Crystal  Case  Functional  Remark  Result
amorphous Si3N4 slab bearing 4.3 NH2 and 4.3 NH per square nanometer of surface  etch step (*N)SiF3 + HF(g) → *NH + SiF4(g) (HF breaking the last Si-N back bond, with a neighbouring group of the surface as the proton's relay; once the site has reacted with 2 HF), at the Si that starts bonded to F at 1.57, F at 1.58, F at 1.59 and N at 1.68 Å, whose 1.68 Å bond breaks, 1.16 nm² cell  RPBE//r2SCAN+rVV10  not checked against measurements; one patch of a glass that a learned potential made; one site of one small amorphous model; the reference surface relaxed to a lower form; the surface is metastable, as it has a lower form  reactant adsorption energy (negative if bound) -0.46 eV; reaction energy E_rxn (separated reactants to separated products, best of the sites sampled) -1.40 eV
bare W(110)  reaction SiH3(NiPr2) → SiH3* + NiPr2* (dissociative adsorption), 1.13 nm² cell  RPBE//r2SCAN+rVV10  not checked against measurements  adsorption energy before reaction (negative if bound) -2.03 eV; reaction energy from separated reactants to product -1.00 eV; energy of the product at the best site found, relative to the separated reactants -1.64 eV
H-covered AlN(0001)  reaction AlCH3(g) + H* → AlH(CH3)* (insertion in a surface bond) at a surface Al atom, H on three top atoms in four, 1.00 nm² cell  r2SCAN+rVV10  not checked against measurements  adsorption energy before reaction (negative if bound) -3.32 eV; reaction energy from separated reactants to product -3.01 eV
hydroxylated monoclinic HfO2(-111) surface with terminal and bridging OH densities of 2.3 and 2.3 nm⁻², respectively  reaction O-H* + SiH3(NiPr2) → O-SiH3* + HNiPr2 (first ligand exchange), 1.31 nm² cell  rev-vdW-DF2//r2SCAN+rVV10  not checked against measurements  adsorption energy before reaction (negative if bound) -0.81 eV; ΔE_rxn from the separated reactants to the separated products -0.87 eV; E_rxn at the most stable site found (separated products vs. separated reactants) -0.77 eV
pristine monoclinic WO3(001)  etch step *W + *OH + HF(g) → *W-F + H2O(g) (HF turning OH into H2O; once the site has reacted with 1 HF), 1.08 nm² cell  rev-vdW-DF2//r2SCAN+rVV10  not checked against measurements  adsorption energy before reaction (negative if bound) -0.74 eV; ΔE_rxn (separated reactants → separated products) 1.27 eV; reaction energy ΔE = E(separated products) − E(separated reactants), best site found 0.08 eV; reaction energy from the separated reactants to the adsorbed products, before desorption -0.78 eV
H/Si(100)-(2×1) with one H at each end of every dimer  reaction Si-H* + Zr(MeCp)2Me(OMe) → Si-Zr(MeCp)2(OMe)* + CH4 (ligand exchange on a hydrogen-ended surface), 1.18 nm² cell  r2SCAN+rVV10  not checked against measurements  reactant adsorption energy (negative if bound) -0.66 eV; ΔE_rxn (separated reactants → separated products) -0.83 eV; ΔE from infinitely separated reactants to infinitely separated products for the best of the sites tested -1.34 eV; reaction energy from isolated reactants to adsorbed products (before desorption) -0.96 eV; energy cost of releasing the product molecule from the surface into the gas phase 0.13 eV
a-SiO2 with 4.1 F/nm²  etch step (*O)2SiF2 + Cl(g) → (*O)SiClF2 + *O• (Cl• breaking the Si-O back bond, from the Si side), at a site where one Si atom starts bonded to F at 1.56, F at 1.58, O at 1.60, O at 1.61 Å, 1.45 nm² cell  HSE06-D3(BJ)//r2SCAN+rVV10 with a CCSD(T) cluster correction  not checked against measurements; one patch of a glass that a learned potential made; one site of one small amorphous model; the surface is metastable, as it has a lower form; without the halogen atom's spin-orbit coupling  adsorption energy before reaction (negative if bound) -0.17 eV; reaction energy relative to the separated reactants 1.48 eV
bare Re(0001) facet  reaction WCl5 → WCl4* + Cl* (dissociative adsorption), 1.05 nm² cell  RPBE//r2SCAN+rVV10  not checked against measurements  adsorption energy before reaction (negative if bound) -2.36 eV; reaction energy from separated reactants to product -2.31 eV; energy of the product at the best site found, relative to the separated reactants -2.86 eV
LiF(100) slab  ligand transfer F* + In(CH3)3 → CH3* + InF(CH3)2, which hands CH3 to a top Li atom (originally bonded to 5 F), 1.18 nm² cell  ωB97M-V//r2SCAN+rVV10  not checked against measurements  adsorption energy before reaction (negative if bound) -0.73 eV
clean AlSb(110)  reaction Sb(CH3)3(g) → Sb(CH3)2* + CH3* (dissociative adsorption; Sb(CH3)2 goes to the Sb atom and CH3 to the Al atom) at two bonded surface atoms (bare Al and bare Sb), 1.61 nm² cell  r2SCAN+rVV10  not checked against measurements  adsorption energy before reaction (negative if bound) -1.21 eV; reaction energy from separated reactants to product -1.67 eV
otherwise H-covered Ge(110)  reaction Si3H8(g) → Si3H7* + H* (dissociative adsorption) at two bonded surface atoms (bare Ge and bare Ge), 1.36 nm² cell  r2SCAN+rVV10  not checked against measurements  adsorption energy before reaction (negative if bound) -0.51 eV; reaction energy from separated reactants to product -1.81 eV
otherwise clean (001) surface of GaAs in the β2(2×4) structure  reaction PH3(g) + Cl* → PH2* + HCl(g) (exchange with a surface group; the molecule's H atom bonds to the surface group's Cl atom, and the rest of the molecule stays on the surface) at a surface Ga atom at the trench's edge, a neighbouring As bears H, 2.55 nm² cell  r2SCAN+rVV10  not checked against measurements  adsorption energy before reaction (negative if bound) -0.97 eV; ΔE_rxn from the separated reactants to the separated products 1.29 eV; E_rxn at the most stable site found (separated products vs. separated reactants) 0.66 eV; reaction energy from separated reactants to adsorbed products, before desorption 0.72 eV; E_des (product) 0.57 eV
amorphous InGaZnO4 with 6.9 × 10¹⁴ OH groups/cm²  reaction O-H* + SnMe(NMe2)3 → O-SnMe(NMe2)2* + HNMe2 (first ligand exchange), 1.16 nm² cell  rev-vdW-DF2//r2SCAN+rVV10  not checked against measurements; one patch of a glass that a learned potential made  reactant adsorption energy (negative if bound) -1.69 eV; ΔE_rxn (separated reactants → separated products) -1.89 eV; reaction energy from isolated reactants to adsorbed products (before desorption) -2.71 eV; energy cost of releasing the product molecule from the surface into the gas phase 0.83 eV
amorphous-phase HfF4  ligand transfer F* + HI → I* + HF, which hands I to a top Hf atom (originally bonded to 6 F), 1.39 nm² cell  rev-vdW-DF2//r2SCAN+rVV10  not checked against measurements; one site of one small amorphous model  adsorption energy before reaction (negative if bound) -0.35 eV; ΔE_rxn (separated reactants → separated products) 0.37 eV; reaction energy from the separated reactants to the adsorbed products, before desorption 0.06 eV; reaction energy of the product desorption step 0.30 eV
H-covered InN(0001)  reaction Zn(C2H5)2(g) + H* → ZnC2H5* + C2H6(g) (exchange with a surface group; the molecule's C atom bonds to the surface group's H atom, and the rest of the molecule stays on the surface) at a surface In atom, H on three top atoms in four, 1.30 nm² cell  RPBE//r2SCAN+rVV10  not checked against measurements  adsorption energy before reaction (negative if bound) 0.07 eV; ΔE_rxn from the separated reactants to the separated products -1.14 eV
otherwise clean GaN(10-10), with one Sc atom in the nearest like top site that isn't bonded to the site  reaction NH3(g) + CH3* → NH2* + CH4(g) (exchange with a surface group; the molecule's H atom bonds to the surface group's C atom, and the rest of the molecule stays on the surface) at a surface Ga atom, a neighbouring N bears H, 1.32 nm² cell  r2SCAN+rVV10  not checked against measurements  adsorption energy before reaction (negative if bound) -1.61 eV; ΔE_rxn from the separated reactants to the separated products -1.15 eV; reaction energy from separated reactants to adsorbed products, before desorption -1.53 eV; E_des (product) 0.38 eV
a-Al2O3 with 7.2 F/nm²  ligand transfer F* + B(CH3)3 → CH3* + BF(CH3)2, which hands CH3 to a top Al atom (originally bonded to 2 O and 2 F), 1.11 nm² cell  RPBE//r2SCAN+rVV10  not checked against measurements; one patch of a glass that a learned potential made; the surface is metastable, as it has a lower form  adsorption energy before reaction (negative if bound) 0.29 eV; ΔE_rxn (separated reactants → separated products) 0.26 eV; reaction energy from the separated reactants to the adsorbed products, before desorption 0.66 eV; reaction energy of the product desorption step -0.40 eV
bixbyite In2O3(111) with a bridging hydroxyl coverage of 3.4 OH/nm²  reaction OH* + N2H4 → NHNH2* + H2O (surface group's replacement), 1.78 nm² cell  rev-vdW-DF2//r2SCAN+rVV10  not checked against measurements  adsorption energy before reaction (negative if bound) -1.27 eV; ΔE_rxn from the separated reactants to the separated products -0.29 eV; reaction energy from separated reactants to adsorbed products, before desorption -0.88 eV; E_des (product) 0.59 eV
clean InAs(001) β2(2×4)  reaction Ga(CH3)3(g) → Ga(CH3)2* + CH3* (dissociative adsorption; Ga(CH3)2 goes to the As atom and CH3 to the In atom) at a threefold atom at the trench's edge and the dimer atom that it bears (bare In and bare As), 2.96 nm² cell  r2SCAN+rVV10  not checked against measurements  adsorption energy before reaction (negative if bound) -0.83 eV; reaction energy from separated reactants to product -1.18 eV
bare monoclinic ZrO2(-111)  ligand transfer O* + Htfac → O-H* + tfac* (tfac = trifluoroacetylacetonate), which hands tfac to a top Zr atom (originally bonded to 6 O), 1.33 nm² cell  rev-vdW-DF2//r2SCAN+rVV10  not checked against measurements  adsorption energy before reaction (negative if bound) -1.11 eV; reaction energy relative to the separated reactants -1.99 eV; energy change of reaction from isolated reactants to product, with the surface in its lowest-energy structure found -2.34 eV
hydroxyl-covered β-Ga2O3(010) surface bearing 5.8 terminal and 5.8 bridging OH groups nm⁻²  reaction OH* + N2H4 → NHNH2* + H2O (surface group's replacement), 1.37 nm² cell  HSE06-D3(BJ)//r2SCAN+rVV10  not checked against measurements  adsorption energy before reaction (negative if bound) -1.40 eV; ΔE_rxn from the separated reactants to the separated products 0.64 eV; E_rxn at the most stable site found (separated products vs. separated reactants) 0.10 eV; reaction energy from separated reactants to adsorbed products, before desorption -0.32 eV; E_des (product) 0.95 eV
bare rutile TiO2(110)  reaction MeOH → OMe* + H* (dissociative adsorption), 1.15 nm² cell  ωB97M-V//r2SCAN+rVV10  not checked against measurements; sensitive to the slab's thickness  adsorption energy before reaction (negative if bound) -1.37 eV; reaction energy from separated reactants to product -1.59 eV
otherwise hydrogen-terminated Ge(001) 2x1 surface  reaction SiH2Cl2(g) → SiHCl2* + H* (dissociative adsorption; SiHCl2 goes to the Sn atom and H to the Ge atom) at the two atoms of one dimer (bare Ge and bare Sn), 2.56 nm² cell  r2SCAN+rVV10  not checked against measurements  adsorption energy before reaction (negative if bound) -0.44 eV; energy of the product at the best site found, relative to the separated reactants -1.52 eV
OH-covered amorphous Ta2O5 (4.7 nm⁻²)  etch step *Ta + *OH + HCl(g) → *Ta-Cl + H2O(g) (HCl turning OH into H2O), 1.27 nm² cell  ωB97M-V//r2SCAN+rVV10  not checked against measurements; one patch of a glass that a learned potential made; the surface is metastable, as it has a lower form  adsorption energy before reaction (negative if bound) -0.41 eV; ΔE_rxn (separated reactants → separated products) 0.81 eV; reaction energy ΔE = E(separated products) − E(separated reactants), best site found -0.45 eV; reaction energy from the separated reactants to the adsorbed products, before desorption -0.50 eV